r2SCAN run on Cu (space group No. 225), ordered alloy with Rh on 1 of 16 Cu sites, neutral Cu15Rh cell, space group Im-3m (remark: good to about 1 Å³) finished: volume change per Rh atom (from the pure host) = 2.9 Å³